DFT results

Within HSE06 on r2SCAN geometries, an O atom (bonded to 1 In and 3 Zn; 3.34 Å from the defect) at an O vacancy (charge +2; the missing O was bonded to 2 In and 1 Zn; nearest metals In at 2.2 Å, In at 2.4 Å, Zn at 2.6 Å, Zn at 3.7 Å and Zn at 3.7 Å) in low-density non-crystalline InGaZnO4 (mass density 5.53 g/cm³) (remark: such values missed their lab check; a learned potential made the glass; the sign means little, as η is near 1) is found to have a quadrupole coupling C_Q of ¹⁷O of -2.91 MHz.